Computed values

Compound & System & Functional & E$_a$,app (from the gas-phase reactant) [eV] & ΔE$_{TS}$ relative to the clean surface (gas-phase reference for both) [eV] \\
\hline
reaction Mo((CH3)3CN)2(N(CH3)2)2* → Mo(CH3C(CH2)(CH3)N)((CH3)3CN)(N(CH3)2)2* + H* on Mo(110) precovered with 1.1 (CH3)3CN per nm² & 1.75 nm² cell & RPBE//rev-vdW-DF2 & 1.54 & 1.02 \\